1. C3H6N6O5 (space group No. 14), under 1.5 GPa: HSE06+D3(BJ) (remark: doubtful) average electron effective mass 7.66 m_0
2. C5FeO5 (space group No. 15), under 1 GPa: r2SCAN+D3(BJ) (remark: doubtful: two programs disagree under rVV10) average electron effective mass 3.62 m_0
3. GaScY2N4 (space group No. 69): r²SCAN (remark: doubtful) average electron effective mass 0.28 m_0
4. SbCl5 (space group No. 14): vdW-DF3-opt2 average electron effective mass 0.86 m_0
5. GaYBr6 (space group No. 225): GGA-PBEsol average electron effective mass 0.24 m_0
6. Ca5P8 (space group No. 12): GGA-PBEsol average electron effective mass 0.47 m_0
7. rutile SnO2: AM05 average electron effective mass 0.18 m_0; vs experiment: electron mass 0.3 m_e (density-of-states)
8. Ti2SrBaO6 (space group No. 123): r²SCAN average electron effective mass 0.62 m_0
9. GaIn2BNP3 (space group No. 1): GGA-PBEsol (remark: doubtful: the gap is so narrow that the bands may be inverted) average electron effective mass 0.22 m_0
10. Al7PAs2Sb4 (space group R3m), at 4 GPa: GGA-PBEsol (remark: doubtful) average electron effective mass 0.34 m_0
11. RhCs3F6 (space group No. 12), uniaxially strained by -1% along [010]: r²SCAN (remark: doubtful) average electron effective mass 2.38 m_0
12. In3YLa2S6 (space group No. 12), +1.5% (010) biaxial strain: GGA-PBEsol average electron effective mass 0.78 m_0
13. InAlPt2Ta2 (space group No. 115): r²SCAN average electron effective mass 0.23 m_0
14. Rb3CoH6 (space group Fm-3m): TASK average electron effective mass 0.84 m_0
15. Li4Ge2S5O (space group No. 8): r²SCAN average electron effective mass 0.42 m_0
16. C10H2I2O2S2 (space group No. 15): vdW-DF3-opt2 (remark: doubtful) average electron effective mass 3.96 m_0
17. tetragonal VLaO4, uniaxially strained by +1% along [100]: SOGGA average electron effective mass 1.19 m_0
18. MgCd3S3Se (space group No. 38): DFT-LDA average electron effective mass 0.13 m_0
19. Sc2Sr2O5 (space group No. 123), uniaxially strained by -2% along [100]: SCAN+rVV10 average electron effective mass 0.75 m_0
20. SrCaS2O8 (space group R-3), +0.8% uniaxial strain along [0001]: GGA-PBEsol average electron effective mass 0.49 m_0
21. Mg4KAs3 (space group No. 123): optPBE-vdW average electron effective mass 0.40 m_0
22. C10H4Br2N4S4 (space group No. 14): r2SCAN+rVV10 average electron effective mass 1.72 m_0
23. C12H6N2O2S (space group No. 14), under 4 GPa: r2SCAN+D4 average electron effective mass 3.57 m_0
24. Bi2Te3O10 (space group C2/c), -1.5% biaxial strain in the (001) plane: r²SCAN average electron effective mass 2.24 m_0